Formula	Space group	System	Method	Remark	Substitution energy [eV]
Ga6PAs5	P31m	point defect Sn(As) (site 2 of 2), 1 in 15	optB88-vdW	doubtful: it includes the strain energy of another functional's geometry	1.41
HfNbTe4	P-3m1	Ta substituting for Nb, 1 in 4	r2SCAN+D3(BJ)	-	0.32
HgInCl	I4/mmm	Cd substituting for In, 1 in 10	MACE-MPA-0 (machine-learned potential)	doubtful: it includes the strain energy of another functional's geometry	0.57
MgCdHg6S8	P-42m	point defect Se(S) (next to 1 Cd and 3 Hg), 1 in 16	HSE	doubtful: it includes the strain energy of another functional's geometry	-0.05
iridium dioxide (IrO2)	P42/mnm	point defect Li(Ir), 1 in 8	GGA-PBEsol	-	-1.51
In2Ga4As3Sb3	P31m	point defect Sn(As), 1 in 9	r²SCAN	-	1.35
Mg3Rh3Ge	R-3m	point defect In(Mg), 1 in 12	HSE	doubtful: it includes the strain energy of another functional's geometry	0.31
Ta2Nb3CN4	P-6m2	point defect Mo(Nb) (site 2 of 2), 1 in 12	LDA	doubtful: it includes the strain energy of another functional's geometry	1.14
Y2Hf3Zn2	R3m	point defect Ga(Zn) (next to 4 Hf, 4 Y and 3 Zn), 1 in 8	GGA-PBEsol	-	-0.46
Hf2Sn2S7Se	Pm	point defect Bi(Sn) (next to 4 S and 2 Se), 1 in 4	r2SCAN+rVV10	doubtful	1.09
ilmenite-type ZnGeO3	R-3	Au substituting for Ge, 1 in 8	GGA-PBEsol	-	6.34
nickel(II) tungstate (NiWO4)	C2/m	point defect Sb(Ni) (site 2 of 2), 1 in 4	GGA-PBEsol	-	0.75
Sr2PtH4	I4/mmm	point defect Rh(Pt), 1 in 5	r2SCAN+rVV10	-	1.98
Ti2TaMoCo8	Pmm2	point defect Mg(Ti) (next to 12 Co, 2 Ta and 2 Ti), 1 in 4	r2SCAN+rVV10	doubtful: it includes the strain energy of another functional's geometry	0.78
Co2HfSi2	I4/mmm	La substituting for Hf, 1 in 5	GGA-PBEsol	-	0.86
SrLaCuTe3	Cmcm	point defect Zn(Cu), 1 in 6	GGA-PBEsol	-	0.29
D019 WIr3	P63/mmc	Mg substituting for Ir, 1 in 18	PET-OMat-S (machine-learned potential)	-	0.88
Zr4ZnGa	I422	point defect Sn(Ga), 1 in 4	r²SCAN	-	0.16
Be2Hf	P6/mmm	Li substituting for Be, 1 in 24	MS-B86bl	-	1.84
V6IrGa	Pm-3	Li substituting for Ga, 1 in 4	MACE-MPA-0 (machine-learned potential)	-	2.54
Y2TeS	P63/mmc	point defect N(S), 1 in 8	PET-MAD-S 1.6 (machine-learned potential)	-	1.22
In4GaAl2As7	Cm	point defect Si(As) (site 3 of 7), 1 in 21	PET-MAD-S 1.6 (machine-learned potential)	-	1.62
Cu2HgSiS4	Pmn21	point defect Fe(Hg), 1 in 4	HSE	-	-1.19
Sc3CoIn	P63/mmc	Rh substituting for Co, 1 in 6	HSE	-	-1.68
beta-cristobalite silicon dioxide	I-42d	point defect Pd(Si), 1 in 16	r²SCAN	-	11.40
blue gold (AuIn2)	-	point defect Bi(In), 1 in 16	vdW-DF-C09	doubtful: it includes the strain energy of another functional's geometry	0.45
CoAl7	P2/m	Ga substituting for Al (site 2 of 5), 1 in 28	revTPSS	doubtful: it includes the strain energy of another functional's geometry	-0.07
Cs3Li3As2	R-3m	S substituting for As, 1 in 8	GGA-PBEsol	doubtful	-1.09
MgLa2MnC	P4/mmm	point defect Ge(C), 1 in 6	MACE-MPA-0 (machine-learned potential)	-	0.68
bismuth oxytelluride (Bi2O2Te)	I4/mmm	point defect Sr(Bi), 1 in 10	r²SCAN	-	-4.12
Mg4LaZn8	C2/m	point defect Cd(Mg), 1 in 8	HSE	-	-0.01
tetragonal AGS	-	point defect Mo(Ga), 1 in 10	r2SCAN+D3(BJ)	-	2.13